formula	space group	functional	energy by which the lowest direct gap exceeds the band gap with the DD-r2SCANH functional [eV]
LiGaSiO4	R3	DD-r2SCANH with spin-orbit coupling	0.01
HfMgN₂	I4₁/amd	DD-r2SCANH with spin-orbit coupling	0.00
Li2SiF6	P-31m	DD-r2SCANH	0.03
F₃ITh	P6̄m2	DD-r2SCANH with spin-orbit coupling	0.20
H₄K₂Na₂Pd	I4mm	DD-r2SCANH with spin-orbit coupling	0.80
Al₂LuO₆Y	P2₁/m	DD-r2SCANH with spin-orbit coupling	0.05
CaF₆Sr₂	Immm	DD-r2SCANH with spin-orbit coupling	0.08
Pb6SiO8	F-43m	DD-r2SCANH with spin-orbit coupling	0.22
TeO2	P21/c	DD-r2SCANH with spin-orbit coupling	0.00
HgMgO₂	R3̄m	DD-r2SCANH with spin-orbit coupling	0.51
Ba₃I₃Sb	Pm3̄m	DD-r2SCANH with spin-orbit coupling	0.00
Mg3Cd2S5	C2	DD-r2SCANH with spin-orbit coupling	0.00